Simulation summary

Formula, Symmetry, System, Theory, Remark, Result
ZnTe, -, "Al interstitial, with the pure elements as reservoirs", r2SCAN+rVV10 with HSE06 band edges, a lower state may be missing; the guest may have taken a host atom's site; not checked against measurements, midgap formation energy 2.39 eV; q minimizing the formation energy E_f(q) at EF = Eg/2 above the VBM 1 e
fcc Cu(100) surface covered by a thin Cu₂O layer quenched from the melt, -, "layer of 38 atoms per nm², mean of 2 samples, 102 Å² surface cell", r²SCAN, a learned potential made the layer, ⟨d(Cu–Cu)⟩ for adsorbate–substrate bonds 2.62 Å; mean Cu-O bond length between added atoms and substrate 2.05 Å
clean Ru(0001), -, "bis(ethylcyclopentadienyl)ruthenium adsorbed on a full inhibitor layer of CF3COOH (bound by CF3COOH → C2O2F3* + ½ H2; 6.3 per nm²), less one molecule per cell,, 1.57 nm² cell, gas at 10 Pa", transition-state theory on r2SCAN+rVV10, "not checked against measurements; the inhibitors move aside, over an unknown barrier; with estimated vibrations", "log10 of the equilibrium fractional coverage of the molecular (non-dissociated) precursor state at 250 °C, ignoring its reactions -6.1"
wurtzite ZnO with Mg on 33.3% of the cation sites, -, "(0001) film at +3% biaxial strain, one quasi-random Zn32Mg16O48 cell, uniform polarization reversal through the layered hexagonal structure", LDA, not checked against measurements, energy barrier for polarization reversal 63.2 meV per formula unit; energy difference between the reversed and initial states at fixed dopant positions -0.1 meV per formula unit
gaseous In(acac), -, name: (acetylacetonato)indium, CCSD(T)//ωB97X-D3(BJ), not checked against measurements; the ion is at best metastable, adiabatic electron affinity 0.07 eV; anion vertical detachment energy 0.37 eV
outward diffusion of H at the Al(111) surface, -, "2.0 H atoms/nm², from its most stable site up to 2.15 Å deep to that on the surface, no tunneling", rev-vdW-DF2 + harmonic transition-state theory, -, log₁₀(k/s⁻¹) at 200 °C 12.1; log₁₀(k/s⁻¹) at 300 °C 12.3; log₁₀(k/s⁻¹) at 400 °C 12.5
the gas-phase reaction SnCl(NH2)3 → SnCl(NH2)2 + NH2, -, -, a collision-limit estimate on ωB97M-V//PBE0-D3(BJ), not checked against measurements, common logarithm of an upper bound on the high-pressure-limit rate constant in s⁻¹ at 200 °C -14.7; common logarithm of an upper bound on the high-pressure-limit rate constant in s⁻¹ at 300 °C -8.9; common logarithm of an upper bound on the high-pressure-limit rate constant in s⁻¹ at 400 °C -4.8
"acetylacetone (enol) adsorbed on Si(100)-(2×1), with one F on each dimer atom", -, "coverage 0.85 per nm², intact", HSE06-D3//r2SCAN+rVV10, not checked against measurements, "adsorption energy, negative when adsorption is favourable -0.67 eV"
gaseous AlH2F, -, name: fluorodihydridoaluminium, CCSD(T)//ωB97X-D3(BJ), not checked against measurements, adiabatic electron affinity 0.33 eV; anion vertical detachment energy 1.11 eV
cleavage of the Si–O bond by HCl in water for the Si(OH)₂F-OSi(OH)₃ cluster model of SiO₂, -, "3 further explicit waters, etchant at 1 mol/L, its parts already together, associative path", LC-ωPBE-D3(BJ)/SMD//B3LYP-D4, this method missed its lab check, "free energy of the pre-reaction complex with respect to the isolated reactants at 25 °C 1.0 kJ/mol; Gibbs free energy of the intermediate (adduct) relative to the separated reactants at 25 °C 73.3 kJ/mol; ΔG_TS2 relative to the free reactants (Si-O breaking, T = 25 °C) 84.1 kJ/mol; Gibbs free energy of the product complex relative to the separated reactants at 25 °C 59.0 kJ/mol"
4H-SiC, P6₃mc, "H–B complex (Hᵢ–B_C), 4H polytype, charge -1, spin 1/2, on the quasi-cubic site of C, about Cs symmetry, nucleus: Si with 1 H at 1.70 Å, 3 C at 1.87 to 1.89 Å and 1 B at 1.99 Å, 1.7 Å from the atom with the most spin", HSE06, this charge is never the stable one, spin density integrated over the atom's Voronoi cell 0.056 electrons; s-projected spin magnetization within the atom's PAW sphere 0.014 electrons; integrated p spin density inside the atomic PAW sphere 0.011 electrons; d contribution to the site's PAW-sphere spin magnetisation 0.012 electrons
gas-phase reaction Si3H8 + HF → SiH(SiH3)2F + H2, -, -, transition-state theory on PBE0-D3(BJ), not checked against measurements; the barrier from the reactants' complex may be much higher, "log10(k′/s⁻¹), with k′ the pseudo-first-order rate constant at 100 Pa co-reactant and 200 °C -11.0; log10(k′/s⁻¹), with k′ the pseudo-first-order rate constant at 100 Pa co-reactant and 300 °C -8.5; log10(k′/s⁻¹), with k′ the pseudo-first-order rate constant at 100 Pa co-reactant and 400 °C -6.8"
a-In-Ga-O (cation ratio In:Ga = 2:1), -, "In atom (bonded to 6 O; 3.58 Å from the defect) at interstitial H (charge +1; as a hydroxyl; nearest metals In at 2.6 Å, In at 2.6 Å, In at 2.9 Å, In at 3.2 Å and Ga at 3.4 Å)", r²SCAN, "such values missed their lab check, which had only other elements; a learned potential made the glass", ¹¹⁵In nuclear quadrupole coupling constant (C_Q) -314 MHz; quadrupole asymmetry parameter η 0.21
dissociation of adsorbed CH₃CH₂OH into adsorbed CH₃CHOH and H on F-precovered Mo(110) (10.7 F atoms per nm²), -, 1.12 nm² cell, harmonic transition-state theory on rev-vdW-DF2, "this method missed its lab check on clean surfaces' barriers; the layer has a lower arrangement that the search missed; the barrier may be too high, as the path starts above the reactants' lowest state; the layer rearranges into a higher form than its reference, and a lower one may exist; any barrier to entering the layer is left out", "log10(reaction probability per collision from the gas) at 300 °C, site blocking by the layer ignored -3.8"
the reaction CC(O)O* → CO2* + C* on Cu(111), -, -, harmonic transition-state theory on rev-vdW-DF2, this method missed its lab check on barriers, "log10 k_fwd (s⁻¹) at 200 °C 5.6; log10 k_fwd (s⁻¹) at 300 °C 7.0; log10 k_fwd (s⁻¹) at 400 °C 8.0; lg(k_rev/s⁻¹) at 300 °C, site-normalised, unit coverages 8.7"
SiBr₂I₂* → SiBrI₂* + Br* on the Si-terminated TaSi₂(101̄2) surface, -, -, rev-vdW-DF2, not checked against measurements, ΔrE for separately adsorbed species -1.54 eV
missing oxygen atom in amorphous In-Ga oxide with an In-to-Ga atomic ratio of 1:1, -, 180-atom sample no. 8, r2SCAN + transition-state theory, a learned potential made the glass; not checked against measurements, "log10 D (cm²/s) at 100 °C, EF at the CBM, with trapping in charge state 0 -21.9; log10 D (cm²/s) at 200 °C, EF at the CBM, with trapping in charge state 0 -17.4; log10 D (cm²/s) at 300 °C, EF at the CBM, with trapping in charge state 0 -14.6; log10 D (cm²/s) at 400 °C, EF at the CBM, with trapping in charge state 0 -12.7"
an adlayer of NH2 on Hf/N-terminated HfN(100), -, 1.03 nm² cell, rev-vdW-DF2, the program warned about an electronic state, work function at a coverage of 11.7 per nm² 2.65 eV; average QTAIM (Bader) charge per adsorbate at 11.7 nm⁻² -0.59 e
otherwise clean silicon (001)-(2×1) surface, -, "reaction Br* + H* → HBr(g) (recombinative desorption) at neighbouring atoms of two dimers in one row (Si-Br and Ge-H), 2.36 nm² cell", rev-vdW-DF2//r2SCAN+rVV10, "not checked against measurements; a state with two lone dangling bonds may have a lower, spin-polarized form", ΔE_rxn (separated products) 1.92 eV
non-crystalline In–Ga–Zn oxide with [In]:[Ga]:[Zn] = 1:1:2, -, "O atom (neighbours Ga at 1.83 Å (which has 4 O), Zn at 2.16 Å (5 O), Zn at 2.18 Å (5 O), In at 2.19 Å (5 O); 3.35 Å from the defect) at an O vacancy (charge +2; the missing O was bonded to 2 In and 2 Zn; nearest metals Zn at 1.7 Å, In at 2.6 Å, Ga at 3.0 Å, Zn at 3.1 Å and Zn at 3.2 Å)", r2SCAN ΔSCF, "not checked against measurements; a learned potential made the glass; includes a lasting rearrangement of the glass; without the cell's charged background, about 0.2 eV higher per unit of positive charge", O 1s core-level shift (CLS) from the mean O binding energy in the pristine film 0.54 eV
monoclinic HfZrO₄, Pc, "F-on-O substitution, polar orthorhombic phase, Hf and Zr in alternate (001) planes, charge 0, spin 1/2, on the O site with 1 Hf and 2 Zr at a mean 2.11 Å, about C1 symmetry, nucleus: O with 2 Hf at 2.13 to 2.18 Å and 2 Zr at 2.14 to 2.18 Å, 2.18 Å from the atom with the most spin", r2SCAN on HSE06 geometries, -, eQV_zz/h at the ¹⁷O nucleus -0.84 MHz; spin density integrated over the atom's Voronoi cell 0.076 electrons
a shorted capacitor of polar (Pca21) Hf0.5Zr0.5O2 (001) between W(110) electrodes, -, "8 cation planes thick, ordered alloy, bcc W strained to fit the film, abrupt single-domain model, polarization counted from cubic fluorite, with 1/6 O removed for each outermost cation at its top interface, polarized away from the top interface, at the interface that the polarization points away from", r2SCAN+rVV10, not checked against measurements, d(outermost film cations–first electrode plane) 2.78 Å; intralayer buckling of the electrode's 1st layer 0.23 Å; areal Bader charge density of the nearer half of the electrode 2.14 e/nm²; average net Bader charge of the outermost O in the film -1.26 e; largest outward offset of the film's O from its terminal cation layer 1.48 Å
gas-phase reaction TeH(NiPr2) → TeH(NHiPr) + propene, -, -, PBE0-D3(BJ), not checked against measurements, enthalpy of reaction at 298 K 75.0 kJ/mol; reaction entropy at a temperature of 298 K and a pressure of 1 bar 190 J/(mol K)
the (10-13)[1-210] symmetric tilt grain boundary in hcp Os, -, -, r²SCAN, not checked against measurements, "Griffith work of fracture to the crystal's plain, relaxed surfaces 6.90 J/m2; ideal brittle fracture energy of the perfect lattice on the GB planes 7.84 J/m2"
pair of neutral Fe and Sr atoms in vacuum, -, "lowest electronic state found, spin-unrestricted", scalar-relativistic MP2, "less sure, as one determinant describes the pair poorly; unlike r2SCAN's", number of excess majority-spin electrons at a distance of 0.7 Å 2; number of excess majority-spin electrons at a distance of 1.6 Å 0.00; number of excess majority-spin electrons at a distance of 1.8 Å 0.00; number of excess majority-spin electrons at a distance of 2 Å 0.00
gaseous InH(NMe2)2, -, name: bis(dimethylamido)hydridoindium, ωB97X-D3(BJ), -, E_ZPE 4.621 eV
NiCl⁺ + OH + 2e⁻ channel in electron ionization of gas-phase NiCl(OH), -, -, CCSD(T)//ωB97X-D3(BJ), not checked against measurements, reaction threshold energy from thermochemistry at 0 K 13.11 eV
Li on free-standing graphene with an N_4 divacancy (N substituting rim carbons), -, "where it lands, in a periodic sheet of 70 atoms", r2SCAN+rVV10, -, electron work function at the surface on the atom's side 4.14 eV
contact between two (110) faces of MoSi₂ in the C11b structure separated by 7.1 fluorine atoms per square nanometre, -, "listed from the bottom up, close-packed rows parallel", r²SCAN, an idealized interface; a lower structure may exist, average Bader charge per F atom in the interlayer -0.81 e; d_min(F-Si) 1.61 Å; d_min(F-Mo) 2.08 Å
hexagonal BaZnPb, P6₃/mmc, r2SCAN structure, r2SCAN + Boltzmann transport with a constant mean free path, this method missed its lab check; a component's sign depends on the scattering that is assumed; so anisotropic that a polycrystal's value can lie far from the mean, "ordinary low-field Hall coefficient RH for B ∥ a at 295 K (negative for electrons) -52.2 ×10⁻¹⁰ m³/C; RH (ordinary, B → 0, B ∥ c, T = 295 K, negative if electron-like) -61.9 ×10⁻¹⁰ m³/C; ordinary RH at 295 K (low-field limit, directional average, negative if electron-like) -55.4 ×10⁻¹⁰ m³/C"
the gas-phase dissociative ionization e⁻ + CuF → Cu⁺ + F + 2 e⁻, -, -, r2SCAN-D4//ωB97X-D3(BJ), not checked against measurements, reaction threshold energy from thermochemistry at 0 K 12.46 eV
"free-standing HfO₂ slab (parent phase: non-polar orthorhombic Pbcn, orientation: (111), cation layers: 5)", -, "indexed on a 4.9 × 5.7 × 5.2 Å cell, in-plane lattice relaxed, with areas as cut, bare", r2SCAN+rVV10, "not checked against measurements; the film left that phase as it relaxed, and what it became depends on the search", "mean cation–anion bond length in cation layer 1 (numbered from the surface, average of the two faces) 2.093 Å; mean cation–anion bond length in cation layer 2 (numbered from the surface, average of the two faces) 2.112 Å; mean cation–anion bond length in cation layer 3 (numbered from the surface, average of the two faces) 2.112 Å"